{"compound": "BaSb2Te4", "space_group": "Pnma, no. 62", "method": "HSEsol", "E_form [eV per atom]": -0.65}